DFT results

## Cs2RbSrSiS4Br (P2_1/c, No. 14)
r2SCAN meta-GGA results
magnetization M: 0.00 μB per atom

## RbLuF4 (Cmcm, No. 63)
r2SCAN meta-GGA results
magnetization M: 0.00 μB per atom

## InGeSe3 (R-3, No. 148)
r2SCAN+rVV10 results
magnetization M: 0.00 μB per atom

## CdIn (I41md)
DFT (PBEsol) results
magnetization M: 0.00 μB per atom

## SiO(SeO3) (C2/m, No. 12)
r2SCAN+rVV10 results
magnetization M: 0.00 μB per atom

## K6NaCaSc(CN2)6 (P2/m, No. 10)
r2SCAN meta-GGA results
magnetization M: 0.00 μB per atom

## C15 HfCo2 (Fd-3m, No. 227)
r2SCAN meta-GGA results
magnetization M: 0.68 μB per atom

## BaSr2Nb4O8Te (P2_1/m, No. 11)
DFT (PBEsol) results
magnetization M: 0.00 μB per atom